Crystal & Symmetry & Case & Functional & Remark & Energy of formation [eV/atom] & measured \\
\hline
monoclinic CeFeC$_2$ & Cc & - & r2SCAN & - & -0.26 & - \\
tetragonal MnPt$_4$Pd$_3$ & I4/mmm & - & r2SCAN-L & - & -0.21 & - \\
orthorhombic MgHf$_2$O$_5$ & Cmcm & - & r2SCAN & - & -3.67 & - \\
WIr4Ag3 & I4/mmm & - & HSE06 & - & 0.39 & - \\
orthorhombic LaZnGa & Ima2 & - & r2SCAN & - & -0.60 & - \\
tetragonal ordered LiMg$_{0.5}$Zn$_{0.5}$F$_3$ & P4/mmm & - & r2SCAN+D3(BJ) & - & -2.98 & - \\
tetragonal Ti$_3$RuZn$_2$ & P4/mmm & - & r2SCAN+rVV10 & doubtful: it includes the strain energy of another functional's geometry & -0.43 & - \\
monoclinic CsAlSe$_3$ & Cc & - & HSE06 & - & -1.07 & - \\
Ag2Al2SeS3 & C2 & - & PET-MAD-S 1.6 (machine-learned potential) & - & -0.88 & - \\
orthorhombic Ir$_2$Co$_3$PtAl$_2$ & Pmmm & - & r2SCAN+rVV10 & doubtful: it includes the strain energy of another functional's geometry & -0.36 & - \\
Nb3WFe2 & P4/mmm & spins ferromagnetic & HSE06 & doubtful: it includes the strain energy of another functional's geometry & 0.08 & - \\
SnNi3S4 & P-43m & - & LDA & - & -0.20 & - \\
trigonal Hf$_2$VS$_4$Te$_2$ & P3m1 & - & rev-vdW-DF2 & - & -1.20 & - \\
La3Cu4Ge4 & I-43m & - & PBEsol & - & -0.46 & - \\
trigonal PbAg$_2$C$_2$O$_6$ & P$\bar{3}$ & - & LDA & doubtful: it includes the strain energy of another functional's geometry & -1.13 & - \\
Fe4GaAlN2 & P-6m2 & - & PBEsol & - & -0.23 & - \\
trigonal ordered Hf$_{1.5}$Ti$_{0.5}$CO & P$\bar{3}$m1 & - & SCAN+rVV10 & doubtful: it includes the strain energy of another functional's geometry & -1.94 & - \\
tetragonal CaLaSe$_2$ & P4/mmm & - & r2SCAN+SOC & - & -2.24 & - \\
tetragonal ordered PbS$_{0.25}$Se$_{0.25}$Te$_{0.5}$ & I4/mmm & - & LDA & doubtful: it includes the strain energy of another functional's geometry & -0.46 & - \\
Ca2BiTaO6 & Amm2 & - & rSCAN & doubtful: it includes the strain energy of another functional's geometry & -2.66 & - \\
triclinic NaLa$_2$TlSe$_3$S & P1 & - & HSE06 & - & -1.79 & - \\
tetragonal Nb$_2$Co$_3$ & I4/mmm & - & PET-OMat-S (machine-learned potential) & - & -0.06 & - \\
triclinic PdS$_2$F$_6$ & P$\bar{1}$ & - & PET-MAD-S 1.6 (machine-learned potential) & doubtful: it includes the strain energy of another functional's geometry & -1.38 & - \\
tetragonal niobium monoxide & P4/nmm & - & LDA & - & -2.07 & NbO (Pm-3m): formation enthalpy -97.2 kcal/mol, or -2.11 eV/atom \\